{"compound": "Mo3CrN4", "space_group": "P-3m1", "system": "-0.8% uniaxial strain along [1-100]", "method": "PBE+rVV10L", "density of electronic states g(E) within roughly 0.2 eV on either side of the Fermi level [states/eV per atom]": 0.568}
{"compound": "SiGe", "space_group": "Imm2", "system": "+1.6% strain along [100], no Poisson relaxation", "method": "GFN1-xTB (tight binding)", "remark": "doubtful: the gap is so narrow that the bands may be inverted", "effective mass of electrons [m_0]": 0.34}
{"compound": "NaLaTi2O6", "space_group": "I-42m", "system": "+2.4% biaxial strain in the (100) plane", "method": "PBE", "c [angstrom]": 8.064, "volumetric mass density [g/cm3]": 4.838, "average nearest-neighbor distance [angstrom]": 2.093, "minimum first-shell distance around Ti [angstrom]": 1.965, "distance from titanium to the furthest atom in its first coordination sphere [angstrom]": 2.033, "strain perpendicular to the (100) plane [%]": -1.797}
{"compound": "BeF2", "space_group": "Fm-3m", "method": "GW (G₀W₀@PBE)", "calculated electronic band gap [eV]": 9.28}